r2SCAN gives AlLuSi (Cmcm) a plasma frequency ωp of 4.50 eV, an rms Fermi velocity ⟨v_F²⟩^(1/2) of 7.37 ×10⁵ m/s, a ρ0 × λ of 18.8 ×10⁻¹⁶ Ω m², a minimum plasma frequency of 3.39 eV, a maximum plasma energy ħω_p of 5.31 eV and a ρ0λ along the best axis of 12.9 ×10⁻¹⁶ Ω m².